Simulation summary

Within r2SCAN with the gap of G₀W₀@r2SCAN, with independent particles, Sr₂AlNbO₆ (Fm-3m, No. 225) (gap: G0W0, wavelength: 193, period: 100, width: 30, height: 150) is found to have a film RI at 193 nm of 3.05 and an Im(ñ) of the film at 193 nm of 0.99.
Y₈Ir₁₃Cu₃ (R-3m, No. 166) (gap: HSE06, wavelength: 193, period: 100, width: 30, height: 150) was studied in r2SCAN, with independent particles, where its film RI at 193 nm equals 1.66 and its Im(ñ) of the film at 193 nm equals 1.97.
Within r2SCAN+U, with independent particles, Ti3Ta2V4WO20 (Cmmm) (gap: own, wavelength: 193, period: 100, width: 30, height: 150) is found to have a film RI at 193 nm of 2.09 and an Im(ñ) of the film at 193 nm of 1.10.
zincblende MgSe (gap: HSE06, wavelength: 193, period: 100, width: 30, height: 150) was studied in PBEsol with the gap of HSE06, with independent particles, where its film RI at 193 nm equals 2.94 and its Im(ñ) of the film at 193 nm equals 2.00.
Within r2SCAN+U with the gap of HSE06, with independent particles, Cu₂V₂O₇ (P2₁/c, No. 14) (gap: HSE06, wavelength: 193, period: 100, width: 29, height: 150) is found to have a film RI at 193 nm of 2.25 and an Im(ñ) of the film at 193 nm of 1.18.
Within r2SCAN with the gap of VASP's r2SCAN, with independent particles, Pd₅Au₂O₈ (C2/m, No. 12) (gap: own, wavelength: 193, period: 100, width: 30, height: 150) is found to have a film RI at 193 nm of 1.85 and an Im(ñ) of the film at 193 nm of 1.59.
Ba₂OSe (Pmmn, No. 59) (gap: G0W0, wavelength: 193, period: 100, width: 30, height: 150) was studied in r2SCAN+rVV10 with the gap of G₀W₀@r2SCAN, with independent particles, where its film RI at 193 nm equals 2.49 and its Im(ñ) of the film at 193 nm equals 0.96.
Within r2SCAN, with independent particles, FePdSe (P4/nmm, No. 129) (gap: HSE06, wavelength: 193, period: 100, width: 30, height: 150) is found to have a film RI at 193 nm of 1.66 and an Im(ñ) of the film at 193 nm of 1.29.
Within r2SCAN, with independent particles, Co4Mn19S14 (P-4m2) (gap: HSE06, wavelength: 193, period: 100, width: 30, height: 150) is found to have a film RI at 193 nm of 1.96 and an Im(ñ) of the film at 193 nm of 1.22.
CuTiO₃ (P-1, No. 2) (gap: G0W0, wavelength: 193, period: 100, width: 30, height: 150) was studied in r2SCAN+U with the gap of VASP's G₀W₀@r2SCAN, with independent particles, where its film RI at 193 nm equals 2.27 and its Im(ñ) of the film at 193 nm equals 0.85.
Within r2SCAN with the gap of HSE06, with independent particles, SrPbLuTaO6 (P21) (gap: HSE06, wavelength: 193, period: 100, width: 30, height: 150) is found to have a film RI at 193 nm of 2.68 and an Im(ñ) of the film at 193 nm of 1.34.
Within r2SCAN with the gap of G₀W₀@r2SCAN, with independent particles, Ge4SiO4TeSe5 (P-4) (gap: G0W0, wavelength: 193, period: 100, width: 30, height: 150) is found to have a film RI at 193 nm of 2.49 and an Im(ñ) of the film at 193 nm of 0.84.
SrTa₂N₄ (P2₁, No. 4) (gap: G0W0, wavelength: 193, period: 100, width: 30, height: 150) was studied in r2SCAN with the gap of G₀W₀@r2SCAN, with independent particles, where its film RI at 193 nm equals 2.23 and its Im(ñ) of the film at 193 nm equals 1.21.
Si7Se12S2 (I-4) (gap: HSE06, wavelength: 193, period: 100, width: 30, height: 150) was studied in r2SCAN with the gap of HSE06, with independent particles, where its film RI at 193 nm equals 2.26 and its Im(ñ) of the film at 193 nm equals 1.20.
Co2AlSi2 (P-3m1) (gap: HSE06, wavelength: 193, period: 100, width: 30, height: 150) was studied in r2SCAN, with independent particles, where its film RI at 193 nm equals 2.62 and its Im(ñ) of the film at 193 nm equals 2.69.
In₃GaN₄ (Pmn2₁, No. 31) (gap: G0W0, wavelength: 193, period: 100, width: 30, height: 150) was studied in r2SCAN with the gap of G₀W₀@r2SCAN, with independent particles, where its film RI at 193 nm equals 2.26 and its Im(ñ) of the film at 193 nm equals 1.22.